Calculated properties

formula & symmetry & case & method & result \\
\hline
monoclinic WMoSSe3 & Pm & - & r²SCAN+D3(BJ) & mean interlayer spacing ⟨d⟩ 6.449 angstrom \\
cubic VMo & Pm-3m & (110) surface plane, 12.9 Å thick film & vdW-DF3-opt2 & density of states N(E) averaged over approximately EF ± 0.2 eV 0.897 states/eV per atom \\